Simulation summary

| formula | symmetry | functional | result |
|---|---|---|---|
| Tl4OIF | P21/m | r²SCAN+rVV10 | quadrupole coupling size (I) 152 MHz; highest NQR line (I) 45.1 MHz; field gradient Vzz (F) 2.45 ×10²¹ V/m²; field gradient's asymmetry (F) 0.49 |
| GaTa2F11 | Ibam | r²SCAN | quadrupole coupling size (Ta) 3594 MHz; highest NQR line (Ta) 745 MHz |
| CuMgPtO4 | Imma | r²SCAN+U | quadrupole coupling size (Mg) 1.48 MHz; highest NQR line (Mg) 0.405 MHz |
| C12H14Cl8N2Sb2 | P-1 | r²SCAN+rVV10 | quadrupole coupling size (Sb) 187 MHz; highest NQR line (Sb) 55.8 MHz |
| CaIn6Ga2 | C2/m | r²SCAN | quadrupole coupling size (Ga) 18.1 MHz; highest NQR line (Ga) 9.04 MHz |
| Zr2NiBi | P2_1/m | r²SCAN | quadrupole coupling size (Bi) 93.6 MHz; highest NQR line (Bi) 14.7 MHz |
| La2ScInO6 | P2_1/c | r²SCAN | quadrupole coupling size (Sc) 3.87 MHz; highest NQR line (Sc) 0.761 MHz; field gradient Vzz (In) 1.87 ×10²¹ V/m²; field gradient's asymmetry (In) 0.72; quadrupole coupling size (In) 34.9 MHz; highest NQR line (In) 5.56 MHz |
| C25H32F6NO2PRu | P1 | r²SCAN+rVV10 | quadrupole coupling size (Ru) 64.2 MHz; highest NQR line (Ru) 18.3 MHz; field gradient Vzz (P) 0.88 ×10²¹ V/m²; field gradient's asymmetry (P) 0.53 |
| MgAuAl4Ge2 | R-3m | r²SCAN | quadrupole coupling size (Ge) 4.34 MHz; highest NQR line (Ge) 0.723 MHz |
| Rb2CaYbBi2 | P-4m2 | r²SCAN+rVV10 | quadrupole coupling size (Ca) 1.38 MHz; highest NQR line (Ca) 0.296 MHz; field gradient Vzz (Bi) 10.2 ×10²¹ V/m²; field gradient's asymmetry (Bi) 0.03; quadrupole coupling size (Bi) 104 MHz; highest NQR line (Bi) 17.4 MHz |
| BaHfGeO5 | C2/c | r²SCAN | quadrupole coupling size (Hf) 3519 MHz; highest NQR line (Hf) 736 MHz; field gradient Vzz (Ge) -1.55 ×10²¹ V/m²; field gradient's asymmetry (Ge) 0.54; quadrupole coupling size (Ge) 7.34 MHz; highest NQR line (Ge) 1.19 MHz |
| ScMgZrIn | Pmmm | r²SCAN | quadrupole coupling size (Mg) 7.15 MHz; highest NQR line (Mg) 2.03 MHz; field gradient Vzz (Zr) 2.05 ×10²¹ V/m²; field gradient's asymmetry (Zr) 0.68; quadrupole coupling size (Zr) 8.71 MHz; highest NQR line (Zr) 2.43 MHz |
| Co6NiPd | C2/m | r²SCAN | quadrupole coupling size (Pd) 9.12 MHz; highest NQR line (Pd) 2.72 MHz |
| La4SnCSb | Cmcm | r²SCAN | quadrupole coupling size (Sb) 87.2 MHz; highest NQR line (Sb) 24.2 MHz |
| La2Pt8As | Amm2 | r²SCAN | quadrupole coupling size (As) 44.9 MHz; highest NQR line (As) 22.5 MHz |
| BaCa2MgSi2O8 | P-3 | r²SCAN | quadrupole coupling size (Ca) 0.975 MHz; highest NQR line (Ca) 0.209 MHz; field gradient Vzz (Mg) 0.153 ×10²¹ V/m²; field gradient's asymmetry (Mg) 0.00; quadrupole coupling size (Mg) 0.736 MHz; highest NQR line (Mg) 0.221 MHz |
| Sr2Cu4AsP3 | P-4m2 | r²SCAN | quadrupole coupling size (As) 155 MHz; highest NQR line (As) 77.3 MHz |
| Cs2AgAlAs2 | Ibam | r²SCAN+rVV10 | quadrupole coupling size (As) 18.8 MHz; highest NQR line (As) 9.50 MHz |
| Sc3Ru2RhSn3 | P-62m | r²SCAN | quadrupole coupling size (Ru) 109 MHz; highest NQR line (Ru) 32.6 MHz; field gradient Vzz (Rh) 10.5 ×10²¹ V/m²; field gradient's asymmetry (Rh) 0.00; field gradient Vzz (Sn) 14.3 ×10²¹ V/m²; field gradient's asymmetry (Sn) 0.18 |
| CsZnAmTe3 | Cmcm | r²SCAN+rVV10 | quadrupole coupling size (Zn) 7.88 MHz; highest NQR line (Zn) 2.32 MHz |
| Li2CrO2 | Immm | r²SCAN+U | quadrupole coupling size (Cr) 31.0 MHz; highest NQR line (Cr) 15.5 MHz; field gradient Vzz (O) -1.44 ×10²¹ V/m²; field gradient's asymmetry (O) 0.59; quadrupole coupling size (O) 0.889 MHz; highest NQR line (O) 0.252 MHz |
| Cs3NaCu2Cl6 | P-3m1 | r²SCAN+rVV10 | quadrupole coupling size (Cu) 79.8 MHz; highest NQR line (Cu) 39.9 MHz; field gradient Vzz (Cl) 7.01 ×10²¹ V/m²; field gradient's asymmetry (Cl) 0.31; quadrupole coupling size (Cl) 13.8 MHz; highest NQR line (Cl) 7.03 MHz |
| BaPr2In2O7 | P42/mnm | r²SCAN | quadrupole coupling size (In) 83.1 MHz; highest NQR line (In) 13.6 MHz |
| V2Ni3Pd2 | C2/m | r²SCAN | quadrupole coupling size (Pd) 37.2 MHz; highest NQR line (Pd) 9.94 MHz |
| Cs2K4Be2O5 | C2/m | r²SCAN | quadrupole coupling size (Be) 1.55 MHz; highest NQR line (Be) 0.781 MHz |
| hexagonal lithium iodate | - | r²SCAN | quadrupole coupling size (I) 910 MHz; highest NQR line (I) 273 MHz; field gradient Vzz (O) 14.1 ×10²¹ V/m²; field gradient's asymmetry (O) 0.16; quadrupole coupling size (O) 8.71 MHz; highest NQR line (O) 2.60 MHz |
| CsVI3 | P6_3/mmc | r²SCAN+U+rVV10 | quadrupole coupling size (V) 0.240 MHz; highest NQR line (V) 0.051 MHz; field gradient Vzz (I) -19.3 ×10²¹ V/m²; field gradient's asymmetry (I) 0.62; quadrupole coupling size (I) 321 MHz; highest NQR line (I) 90.5 MHz |
| KLi2SrH5 | P4/mmm | r²SCAN | quadrupole coupling size (Li) 0.014 MHz; highest NQR line (Li) 0.007 MHz; field gradient Vzz (Sr) -0.93 ×10²¹ V/m²; field gradient's asymmetry (Sr) 0.00; quadrupole coupling size (Sr) 6.85 MHz; highest NQR line (Sr) 1.14 MHz |
| EuCu4P3 | P4/mmm | r²SCAN | quadrupole coupling size (Cu) 6.21 MHz; highest NQR line (Cu) 3.24 MHz |
| LaMnCoGe2 | I-4m2 | r²SCAN | quadrupole coupling size (Mn) 5.57 MHz; highest NQR line (Mn) 1.67 MHz; field gradient Vzz (Co) -3.69 ×10²¹ V/m²; field gradient's asymmetry (Co) 0.00; quadrupole coupling size (Co) 37.4 MHz; highest NQR line (Co) 8.02 MHz |
| LaCu2In5 | Immm | r²SCAN | quadrupole coupling size (Cu) 4.49 MHz; highest NQR line (Cu) 2.33 MHz |
| Ca2ZrIr3 | P6_3/mmc | r²SCAN | quadrupole coupling size (Zr) 63.7 MHz; highest NQR line (Zr) 19.1 MHz |